First-principles data

[r²SCAN+rVV10] Pd33Se4 in P4/mmm (remark: the magnetic order is undecided): largest site-resolved magnetic moment = 0.34 μ_B, volume magnetization μ_0M = 0.08 T, magnitude of the spin polarization at the Fermi level = 30 %, E(lowest non-FM order) − E(FM) = 0.0 meV per magnetic atom
[r²SCAN] Ba3NiZn2(041) slab in Cmcm, #63, non-spin-polarized: surface energy per unit area = 0.32 J/m^2
[r²SCAN] Bi2Cl6S7SeW4 in P3, #143: theoretical density = 5.61 g cm⁻³, E_hull (compound itself excluded from the hull) = 28 meV atom⁻¹, cohesive energy per atom = 4.33 eV/atom
[PBEsol] S3Sc2 in P-1, #2: bulk modulus = 70 GPa